RuIr (P4/mmm, No. 123) / MACE-MPA-0 (machine-learned potential) (remark: without LO-TO splitting) / maximum zone-center phonon frequency (no LO-TO splitting): 139 cm⁻¹